Calculated properties

GeSi3 (P-4m2), interstitial Zn, an ordered alloy / HSE (remark: a further charge may be stable; a lower state may be missing; this method missed its lab check) / lowest stable defect charge state 0.00 e